First-principles data

With RPA@r2SCAN, we obtain for Nb2Cr3Mo (R-3m) a ΔE_f of -0.01 eV atom⁻¹. With HSE06, we obtain for Fe7Cu (Fm-3m) a ΔE_f of 0.06 eV atom⁻¹. With r²SCAN, we obtain for MgMnO₃ (Cmcm) (remark: not the ground state) a ΔE_f of -2.23 eV atom⁻¹. With r2SCAN+rVV10, we obtain for Mg₄ZnS₄Se (R3m) (remark: doubtful: it includes the strain energy of another functional's geometry) a ΔE_f of -1.51 eV atom⁻¹.